Computed values

- surface reaction CH3CHC(O)CHC_ads → CH2CHC(O)CHC_ads + H_ads on single-crystal Ru(0001): rev-vdW-DF2 (remark: this method missed its lab check) activation energy (Ea) relative to the adsorbed reactant state 0.42 eV